## m-hafnium(IV) oxide, Mo_i defect, spin magnetic moments of 1 and 2 μB in charge states +3 and +2, respectively, metastable in charge state +2
DD-r2SCAN results
remark: a lower electronic state was found; such values missed their lab check
vertical emission energy if radiative (electron capture at charge +3): 1.58 eV
vertical photoionization energy (electron release from charge +2): 4.48 eV